Calculated properties

Compound, Space group, System, Method, Remark, Result
Ta(CH3)2(NH) adsorbed on N-terminated ε-TaN(10-11), -, -, rev-vdW-DF2, -, net Bader charge on the adsorbate -0.45 e; work function change on adsorption (one adsorbate per 1.12 nm²) -0.58 eV; highest harmonic wavenumber of the adsorbate 3302 cm-1
gas-phase dissociation Si(OMe)2(OiPr) → Si(OMe)2 + OiPr, -, -, CCSD(T)//ωB97X-D3(BJ), not checked against measurements, bond dissociation energy at 0 K 2.94 eV
Ni thermal ALD process Ni(CO)4/O2/NH3 on Ni(111), -, "doses: 10 Pa for 2 s then 100 Pa for 10 s then 100 Pa for 10 s, with 5 s purges", a mean-field microkinetic model on rev-vdW-DF2 (worse than guessing on published processes), "this model missed its lab check; may miss an oxide, with no Hubbard U; the model has no sink for the precursor's carbon, so any that stays limits growth; saturation is unsure, as dense layers rebuild the surface; rests on which adsorbates are assumed to crowd each other; the film may be impure", lowest temperature of the ALD window (scanned from 50 to 400 °C) 50 °C
second transition state (TS2) in the mechanism by which HCl cleaves the Al–P bond of Al(OH)2(H2O)-PH2 (a cluster representing AlP) in water, -, "3 further explicit waters, etchant at 1 mol/L, its parts already together, a path on which the metal first binds the new group; at this point: H transfer", B3LYP-D4/C-PCM, -, Al-P distance (bond to the leaving group) 2.390 Å; magnitude of the imaginary frequency 1156 cm-1
Fe_6/1T-HfS2 (monolayer), -, "lowest form found, unreacted with the surface", r2SCAN+rVV10, this method missed its lab check; rests on an intact structure that is metastable against reacting with the surface, binding energy per atom against isolated adatoms (positive if bound) -0.33 eV; energy to detach one atom as an isolated adatom -0.12 eV; energy per atom relative to the bulk metal 1.60 eV; binding energy per atom against free atoms (positive if bound) 3.28 eV; energy to split into adsorbed clusters of 4 and 2 atoms 0.60 eV; energy to split into adsorbed clusters of 3 and 3 atoms 0.35 eV
MgO (magnesia), -, "Ga(Mg)–Ti(Mg), charge -1, spin 1, about C2v symmetry, nucleus: O with 4 Mg at 1.90 to 2.11 Å and 1 Ti at 2.16 Å, 2.16 Å from the atom with the most spin, mean of 2 alike", HSE06, -, isotropic ¹⁷O hyperfine coupling a 0.92 MHz; axial ¹⁷O hyperfine coupling b (A∥ = a + 2b) -2.37 MHz; quadrupole coupling eQVzz/h of ¹⁷O 2.01 MHz; field-gradient asymmetry η 0.11; net spin on the atom (in its Voronoi cell) 0.044 electrons; net p spin on the atom (in its PAW sphere) 0.015 electrons
α-cristobalite SiO2(101) slab bearing 4.9 single silanols (≡Si-OH) per square nanometer of surface, -, "band of the Mo-Cl stretch of Cl bonded to Mo (one mode per cell) at the reacting site after the step O-MoCl4* + H2O → O-MoCl3(OH)* + HCl (earlier: MoCl5 binds at O-H and loses Cl as HCl), 1.6 nm² cell", rev-vdW-DF2, "such values missed their lab check in r2SCAN+rVV10; the product may have lower forms; less sure, as it couples to atoms that were held", harmonic wavenumber 404 cm-1
C, Fd-3m, "Al on C's site next to S on C's site, in its lowest form at each charge", r2SCAN, -, "lowest principal value of the elastic dipole (positive if it expands the crystal) (charge -1, Fermi level at the valence band top) 31.1 eV; middle principal value of the elastic dipole (positive if it expands the crystal) (charge -1, Fermi level at the valence band top) 36.9 eV; highest principal value of the elastic dipole (positive if it expands the crystal) (charge -1, Fermi level at the valence band top) 95.3 eV"
Mn(CO)5⁺ formation via neutral loss of CF3 from Mn(CF3)(CO)5⁺ in the gas phase, -, -, ωB97M-V//ωB97X-D3(BJ), not checked against measurements; far from the other functionals; the double hybrid and the other functionals disagree, dissociation energy at 0 K 1.27 eV
Cl-covered Ru(10-10) (6.5 Cl atoms per nm² on the terrace), -, "etch step *RuO3 + *Cl → RuO3Cl(g) (the Ru is an adatom, and takes Cl from the terrace), 0.92 nm² cell", RPBE//r2SCAN+rVV10, not checked against measurements; a higher saddle may lie on the way; its electronic state is in doubt; r2SCAN+rVV10's magnetism here may be an artefact; the open-shell product is less sure, "overall barrier (largest rise from any state to a later one, desorption included) 2.95 eV"
La2O3 glass, -, "reaction La-O + HBr → La-Br + H-O of one molecule with one La-O bond, at one 2.41 Å bond picked as typical, with the attacked La bonded to 6 O, and the leaving O to 4 La at angles of 95°, 98° and 110° to the bond, before the molecule comes", r2SCAN+rVV10, a learned potential made the glass, Bader charge of the attacked La 2.06 e; Bader charge of the leaving O -1.40 e
wurtzite GaN with Mg on 6.25% of the cation sites and W on 2.08% of the cation sites, -, "stress-free, one quasi-random Ga44Mg3WN48 cell, uniform polarization reversal through the layered hexagonal structure", r2SCAN+rVV10, -, mean travel of the anions relative to the cations 1.268 Å; effective charge of an anion over its travel -2.99 e
Hf(CH3OH)(MeCp)2(NH) adsorbed on Hf/N-terminated HfN(100), -, -, rev-vdW-DF2, "a pose with a barely broken bond is lower; some starts fell apart, so it may be short-lived", net Bader charge on the adsorbate -1.39 e; work function change on adsorption (one adsorbate per 1.54 nm²) -0.14 eV; highest harmonic wavenumber of the adsorbate 3418 cm-1
amorphous In-Ga oxide (In:Ga = 1:5), -, "O atom (bonded to 3 Ga; 3.50 Å from the defect) at an O vacancy (charge +2; the missing O was bonded to 2 In and 2 Ga; nearest metals Ga at 1.7 Å, Ga at 2.2 Å, In at 2.5 Å, In at 2.9 Å and Ga at 3.1 Å)", r2SCAN, such values missed their lab check; a learned potential made the glass; includes a lasting rearrangement of the glass, quadrupole coupling C_Q of ¹⁷O 4.68 MHz; field-gradient asymmetry η 0.80
alpha-aluminum oxide, -, "N(O)–Cu(i), charge +2, spin 1, about C1 symmetry, nucleus: O with 4 Al at 1.90 to 2.09 Å and 1 Cu at 1.94 Å, 1.94 Å from the atom with the most spin, mean of 2 alike", DD-PBE0 on HSE06 geometries, -, isotropic ¹⁷O hyperfine coupling a -22.0 MHz; axial ¹⁷O hyperfine coupling b (A∥ = a + 2b) -11.2 MHz; net spin on the atom (in its Voronoi cell) 0.118 electrons
supported manganese cluster of 3 atoms on uncovered CoSi2(111) (Si-Co-Si trilayer-terminated), -, lowest flat-lying form, r2SCAN+rVV10, "the flat form may be barely stable, or a saddle; the flat form isn't level", shortest Mn-Mn distance within the cluster 2.53 Å; shortest distance to a surface Si atom 2.32 Å; net Bader charge on the cluster 1.40 e; net Hirshfeld spin moment on the cluster 6.7 μB; adhesion energy against the free cluster frozen in this shape (positive if bound) 9.20 eV
Ti(CH3)Cl3* → TiCl3* + CH3* step on Si-terminated C54 TiSi2(111) at a N(CH3)2 pre-coverage of 3.7 nm⁻², -, 1.36 nm² cell, r2SCAN+rVV10//rev-vdW-DF2, "the same calculation in rev-vdW-DF2 missed its lab check on clean surfaces' barriers; the barrier may be far too high, as the path may not begin at the reactant's lowest pose; it binds differently on the clean surface", "energy of the transition state less that on the clean surface, both relative to the gas 0.94 eV"
hexagonal AlNTi2, P63/mmc, interstitial silver diffusion, r2SCAN, not checked against measurements, migration barrier (within the (001) plane) 0.17 eV; upper bound on the migration barrier (in all three dimensions) 9.88 eV; solution energy at the highest saddle (against bulk Ag) 2.70 eV
InGaZnO4 glass, -, "one Ne atom, at one cell's bottleneck, in a ring of 2 Ga, 2 In, 1 Zn and 5 O atoms, centred 1.46 Å from the nearest atom of the undisturbed glass, closest contact Ne to O 2.22 Å, at the transition state", r2SCAN+rVV10, "a learned potential made the glass; bonds of the glass change; the top is approximate, as no saddle converged", harmonic wavenumber of the guest with the glass held still (highest mode) 440 cm-1; harmonic wavenumber of the guest with the glass held still (2nd highest mode) 250 cm-1
"wet-etch step in which HF2⁻(aq) cleaves the Zn-O bond of Zn(OH)(H2O)2-OGa(OH)2(H2O) (a cluster standing in for IGZO, ITO or another oxide of In, Ga, Zn or Sn)", -, "3 further explicit waters, etchant at 1 mol/L, a path on which the metal first binds the new group", r2SCAN-D4/SMD//B3LYP-D4, "this method missed its lab check; the change with temperature is unreliable; another path, with a much lower barrier, may be taken instead; rough, as its top isn't a saddle; the metal has fewer neighbors than in many solids, so may react far more easily than its film; the metal may hold too few waters; ωB97M-V's barriers on metals are below measured ones; forms with a further bridge, which can be much lower, were left out", "log10 of the Eyring rate per bond in s⁻¹ (80 °C, 1 mol/L of etchant) 9.5"
Sc in bcc Mo (at the Σ13 (510)[001] STGB), -, "substituting for Mo, 1.32 solute atoms per nm²", r2SCAN, -, "shortest Sc-Mo distance 3.01 Å; Bader charge of the Sc solute 1.50 e; expansion normal to the boundary, relative to the clean one 0.08 Å"
orthorhombic HfSi2 (hafnium disilicide), Cmcm, "cleavage along the (100) plane, C49 structure, axes c < a < b, a cut that shares one atomic plane's atoms between the two sides, with 1 Hf and 1 Si per cell outermost on one side and 1 Hf and 3 Si per cell on the other", r2SCAN, -, longitudinal elastic stiffness along the plane's normal 261 GPa
elementary step HCHO* → HCO* + H* on PF3-covered Rh(111) with 3.0 preadsorbed PF3 per nm², -, 1.01 nm² cell, rev-vdW-DF2, not checked against measurements, reaction energy (each species adsorbed separately) -0.50 eV
rutile titania, P42/mnm, "point defect Cr(Ti), charge +2", r2SCAN, "such values missed their lab check, which had only other elements", initial-state Ti 2p binding-energy shift from the perfect crystal (mean over 2 atoms 3.0 Å from the defect's centre) 0.03 eV; initial-state Ti 2p binding-energy shift from the perfect crystal (mean over 2 atoms 3.5 Å from the defect's centre) -0.15 eV; initial-state Ti 2p binding-energy shift from the perfect crystal (mean over 2 atoms 3.6 Å from the defect's centre) -0.19 eV